DFT results

formula & case & functional & remark & electron capture barrier E$_b$ (classical, CCD, initial charge state q = +3) [eV] \\
\hline
m-HfO$_2$ & $\mathrm{P_{O}}$, on O bonded to 4 Hf at 2.20 Å on average, magnetization 0 μB per cell at charge +3 and 1 μB per cell at charge +2, not the lowest-energy form at charge +2 & HISS & it has rearranged away from the named sites; one charge is never the lowest (negative U); from an extrapolated curve; such barriers missed their lab check, and real ones can be far lower & 0.03 \\